{"compound": "Ti5NbCo4", "space_group": "P4/mmm", "system": "(110) surface, 6.3 Å film", "method": "DFT (r2SCAN)", "remark": "doubtful", "near-Fermi-level density of states (DOS, window half-width ≈ 0.2 eV) [states/eV per atom]": 0.652, "electron spin polarization in an energy window around E_F [%]": -3.57, "largest atomic spin magnetic moment [μB]": 1.354}
{"compound": "Ta2Pt", "space_group": "I4/mmm", "system": "(001) surface, 12.7 Å film", "method": "DFT (r2SCAN)", "near-Fermi-level density of states (DOS, window half-width ≈ 0.2 eV) [states/eV per atom]": 1.046}
{"compound": "Zr2Zn3", "space_group": "Fdd2", "method": "DFT (PBEsol)", "near-Fermi-level density of states (DOS, window half-width ≈ 0.2 eV) [states/eV per atom]": 0.956, "isotropic shear modulus μ (Hill approximation) [GPa]": 55.33, "Hill Young's modulus E_H [GPa]": 143.2, "isotropic Poisson ratio (VRH)": 0.294, "longitudinal sound velocity v_l (polycrystalline) [km s⁻¹]": 5.094, "aggregate shear-wave velocity V_S [km s⁻¹]": 2.752}
{"compound": "Li2BaMg2Si2 (10-10) surface", "space_group": "R-3m", "system": "3.9 Å film", "method": "DFT (PBEsol)", "near-Fermi-level density of states (DOS, window half-width ≈ 0.2 eV) [states/eV per atom]": 0.369}
{"compound": "Ir2CoNi (100) surface", "space_group": "I-4m2", "system": "5.4 Å film", "method": "HSEsol", "near-Fermi-level density of states (DOS, window half-width ≈ 0.2 eV) [states/eV per atom]": 0.457, "electron spin polarization in an energy window around E_F [%]": -1.52, "largest atomic spin magnetic moment [μB]": 2.231}
{"compound": "Rh2Si (001) surface", "space_group": "Pnma", "system": "11.1 Å film", "method": "hybrid DFT (HSE06)", "near-Fermi-level density of states (DOS, window half-width ≈ 0.2 eV) [states/eV per atom]": 0.430}
{"compound": "ZrTaSn2Se8", "space_group": "P2/m", "system": "2D sheet, 1 layer", "method": "r2SCAN+D3(BJ)", "near-Fermi-level density of states (DOS, window half-width ≈ 0.2 eV) [states/eV per atom]": 0.158}
{"compound": "Sc2SnN (11-20) surface", "space_group": "P6_3/mmc", "system": "4.9 Å film", "method": "hybrid DFT (HSE06)", "near-Fermi-level density of states (DOS, window half-width ≈ 0.2 eV) [states/eV per atom]": 0.605}
{"compound": "BaRhIrSn2", "space_group": "P4/nmm", "method": "r2SCAN-L", "near-Fermi-level density of states (DOS, window half-width ≈ 0.2 eV) [states/eV per atom]": 0.743}
{"compound": "InTeS (001) surface", "space_group": "Cmcm", "system": "14.2 Å film", "method": "mBEEF", "near-Fermi-level density of states (DOS, window half-width ≈ 0.2 eV) [states/eV per atom]": 0.274}
{"compound": "UIrSn", "space_group": "P-62m", "method": "HSE12s", "near-Fermi-level density of states (DOS, window half-width ≈ 0.2 eV) [states/eV per atom]": 0.225, "electron spin polarization in an energy window around E_F [%]": 24.65, "largest atomic spin magnetic moment [μB]": 1.986}
{"compound": "SrAl2H2", "space_group": "P-3m1", "method": "vdW-DF-C09", "near-Fermi-level density of states (DOS, window half-width ≈ 0.2 eV) [states/eV per atom]": 0.056}